| Compound | Case | Method | Change in the cell's outward dipole (after the step, with any gaseous product gone, from the surface before the step) [e Å] |
|---|---|---|---|
| α-cristobalite SiO₂(101) at a single-silanol coverage of 4.9 groups/nm² | etch step (*O)3Hf(OH) + HF(g) + H2O(g) → (*O)3HfF + H2O(g) + H2O(g) (HF replacing OH, with H2O as the proton's relay; Hf in place of the reacting Si atom), 1.63 nm² slab model | r²SCAN+rVV10 | -0.02 |